First-principles data

HSE06+SOC gives holes in LaScGeO₅ (C2/c) a thermopower S with 1e+18 carriers/cm³ at 300 K of 651 uV/K, a thermopower S with 1e+19 carriers/cm³ at 300 K of 455 uV/K, a thermopower S with 1e+20 carriers/cm³ at 300 K of 273 uV/K and a thermopower S with 1e+21 carriers/cm³ at 300 K of 154 uV/K.

r²SCAN gives Sr₂YBiO₆ (P2₁/c) (remark: without LO-TO splitting) a highest-frequency Γ mode without LO–TO splitting of 666 cm^-1.

r²SCAN gives CaTaSbO₆ (P3̄1c) (at a temperature of 600 K) a lattice thermal conductivity along the a axis of 3.9 W/(m K), a lattice thermal conductivity along the b axis of 3.9 W/(m K) and a lattice thermal conductivity along the c axis of 1.7 W/(m K).

r²SCAN gives TmAcW2N6 (C2/c) a dNN(W–N) of 1.79 Å, a dNN(Tm–N) of 2.30 Å and a dNN(Ac–N) of 2.60 Å.

r2SCAN+rVV10 gives KGdS₂ (R3̄m) a dNN(Gd–S) of 2.79 Å and a dNN(K–S) of 3.18 Å.

HSE06+SOC gives holes in SrZnSbF (P4/nmm) a thermopower S with 1e+18 carriers/cm³ at 300 K of 450 uV/K, a thermopower S with 1e+19 carriers/cm³ at 300 K of 254 uV/K, a thermopower S with 1e+20 carriers/cm³ at 300 K of 92 uV/K and a thermopower S with 1e+21 carriers/cm³ at 300 K of 40 uV/K.

r2SCAN+SOC predicts that conduction-band electrons in RuAsTe (P2₁/c) (remark: The undoped crystal's own electrons and holes change the coefficient by 10 μV/K or more up to 10¹⁸ per cm³ at 900 K, and the second set's often at heavier doping and lower temperature too. Those values hang on the gap, and on giving electrons and holes the same relaxation time. r2SCAN usually makes a gap too narrow. HSE06 gives these bands a gap of 1.60 eV) has a thermopower S with 1e+18 carriers/cm³ at 300 K of -538 uV/K, a thermopower S with 1e+19 carriers/cm³ at 300 K of -346 uV/K, a thermopower S with 1e+20 carriers/cm³ at 300 K of -183 uV/K and a thermopower S with 1e+21 carriers/cm³ at 300 K of -63 uV/K.

r²SCAN predicts that Cu₂ZnSiSe₂S₂ (Fmm2) has a max. thickness-shear k² of 0.2 %, a max. e31,f (clamped film) of 0.08 C m⁻² and a maximum piezoelectric energy-harvesting figure of merit (FOM) of 0.1 GPa.